(100) tetragonal KLi2F3 surface (I4/mmm), 5.6 Å thick film
functional: N12-SX
remark: doubtful: it includes the strain energy of another functional's geometry
γ_surf: 0.46 J/m^2